Simulation summary

1. amorphous SiO<sub>2</sub> surface bearing 4.1 OH groups per nm², reaction [C2H3O2]* + Mo(cht)(CO)3 → [C2H3O2]Mo(cht)(CO)2* + CO (Mo(cht)(CO)3 = tricarbonyl(cycloheptatriene)molybdenum) at a full inhibitor layer of acetic acid (bound by AcOH + OH* → C2H3O2* + H2O; 3.4 per nm²), 1.45 nm² supercell, gas pressure 10 Pa: transition-state theory on optB88-vdW//r2SCAN+rVV10 (remark: not checked against measurements; an unconfirmed saddle; one patch of a glass that a learned potential made; the slab has a lower form; with estimated vibrations) Arrhenius activation energy of the reaction from the adsorbed state (250 °C) 1.52 eV, log10 of the rate constant of the reaction from the adsorbed state in s⁻¹ (250 °C) -1.5, log10 of the reverse rate constant in s⁻¹ (250 °C) 7.9, log10 of the reaction probability per collision (250 °C) -11.3
2. clean TiN(100) surface, reaction WF6 → WF5* + F* at a full inhibitor layer of aniline (bound by aniline → C6H6N* + ½ H2; 4.5 per nm²), 1.78 nm² supercell, gas pressure 10 Pa: transition-state theory on optB88-vdW//r2SCAN+rVV10 (remark: not checked against measurements; from a constrained structure, not a true saddle; the top may be a constrained point on the way into the layer; with estimated vibrations) Arrhenius activation energy of the reaction from the adsorbed state (400 °C) 1.43 eV, log10 of the rate constant of the reaction from the adsorbed state in s⁻¹ (400 °C) 1.5, log10 of the reaction probability per collision (400 °C) -10.2
3. amorphous Si<sub>3</sub>N<sub>4</sub> film surface with NH<sub>2</sub> and NH site densities of 4.3 and 4.3 nm⁻², respectively, reaction N-H* + Hf(NMe2)4 → N-Hf(NMe2)3* + HNMe2 (Hf(NMe2)4 = tetrakis(dimethylamido)hafnium) at a full inhibitor layer of dichlorodimethylsilane (bound by SiMe2Cl2 + H* → SiC2H6Cl* + HCl; 2.6 per nm²), less one molecule per cell,, 1.16 nm² supercell, gas pressure 10 Pa: transition-state theory on HSE06-D3(BJ)//r2SCAN+rVV10 (remark: not checked against measurements; its edge-sharing tetrahedra may be unusually reactive; one patch of a glass that a learned potential made; the slab has a lower form; with estimated vibrations) Arrhenius activation energy of the reaction from the adsorbed state (250 °C) 0.99 eV, log10 of the rate constant of the reaction from the adsorbed state in s⁻¹ (250 °C) -0.5, log10 of the reverse rate constant in s⁻¹ (250 °C) 3.1, log10 of the reaction probability per collision (250 °C) -11.3
4. bare Ru(0001), reaction Ru(EtCp)2 → C14H17Ru* + H* (by C-H scission; Ru(EtCp)2 = bis(ethylcyclopentadienyl)ruthenium) at a full inhibitor layer of 1-hexyne (bound by BuCCH → C6H9* + ½ H2; 6.3 per nm²), 1.57 nm² cell, gas at 10 Pa: transition-state theory on r2SCAN+rVV10 (remark: not checked against measurements; a surface atom is drawn up, over an unknown barrier; from a constrained structure, not a true saddle; with estimated vibrations) Arrhenius activation energy of the reaction from the adsorbed state (250 °C) 5.28 eV, log10 of the prefactor of the reaction from the adsorbed state in s⁻¹ (250 °C) 12.8, log10 of the rate constant of the reaction from the adsorbed state in s⁻¹ (250 °C) -38.1, log10 of the reaction probability per collision (250 °C) -51.7